Computed values

Task: estimate the r2SCAN, of the electrons alone, at long wavelengths result for Li2Si2O5 (Ccc2).
Answer: optical anisotropy Δn 0.012 and n 1.556
Experiment gives it a refractive index of 1.547 (low-temperature form, at 589 nm, least principal value).

Q: What does r2SCAN, of the electrons alone, at long wavelengths give for monoclinic C$_{2}$N$_{2}$PbS$_{2}$ (C2/c)?
A: The optical anisotropy Δn is 0.589 and the n is 2.267.

Task: estimate the r2SCAN, of the electrons alone, at long wavelengths result for tetragonal CdSnTe$_{4}$Tl$_{2}$ (I$\bar{4}$2m).
Answer: optical anisotropy Δn 0.161 and n 3.426

Task: estimate the r2SCAN, of the electrons alone, at long wavelengths result for rhombohedral ordered ZnTe$_{0.5}$Se$_{0.5}$ (R3m).
Answer: optical anisotropy Δn 0.004 and n 2.687

Task: estimate the r2SCAN, of the electrons alone, at long wavelengths result for hexagonal AsBeK (P6$_{3}$/mmc).
Answer: optical anisotropy Δn 0.613 and n 2.472

Task: estimate the r2SCAN, of the electrons alone result for antiperovskite AsMg$_{3}$N.
Answer: optical anisotropy Δn 0.000 and n 2.927

Q: What does r2SCAN, of the electrons alone, at long wavelengths give for orthorhombic K$_{7}$Rb$_{5}$Se$_{6}$ (Amm2)?
A: The optical anisotropy Δn is 0.020 and the n is 1.865.

Q: What does r2SCAN, of the electrons alone, at long wavelengths give for monoclinic Br$_{4}$In$_{2}$Zn (P2$_{1}$)?
A: The optical anisotropy Δn is 0.132 and the n is 2.162.

Q: What does r2SCAN, of the electrons alone give for BaZnTh2N4 (P-3m1)?
A: The optical anisotropy Δn is 0.024 and the n is 2.633.

Q: What does r2SCAN, of the electrons alone give for monoclinic Br$_{4}$ClO$_{3}$Y (Pc)?
A: The optical anisotropy Δn is 0.628 and the n is 2.022.

Q: What does r2SCAN, of the electrons alone, at long wavelengths give for NaSbF6 (R-3)?
A: The optical anisotropy Δn is 0.007 and the n is 1.391.

Task: estimate the r2SCAN, of the electrons alone result for orthorhombic Na$_{2}$PtSe$_{2}$ (Cmc2$_{1}$).
Answer: optical anisotropy Δn 0.904 and n 2.584